Formula, Space group, expt., Method, Formation energy [eV/atom]
BaSrSb, F-43m, -, r²SCAN+rVV10, -1.02
BaMgPdAg, R3m, -, r²SCAN, -0.43
Cu4SeS3, Pmn21, -, r²SCAN, -0.24
TaNb8, I4/mmm, -, r²SCAN, 0.00
Au2Zn, P63/mmc, -, r²SCAN, -0.16
C15H17N3O4S, P21, -, r²SCAN+rVV10, -0.15
BaSO4, P21/c, BaSO4 (Pnma): formation enthalpy -1465 kJ/mol (298.15 K), r²SCAN, -2.43
ScCo3Ge2, C2/m, -, r²SCAN, -0.34
Ti2Pt2Cu, P4/mbm, -, r²SCAN, -0.67
Ba5AgAu2, I4/mcm, -, r²SCAN, -0.46
Cs2CeHo2Se6, C2/m, -, r²SCAN+rVV10, -1.99
Rb2LiLa(BO3)2, P21/c, -, r²SCAN, -2.72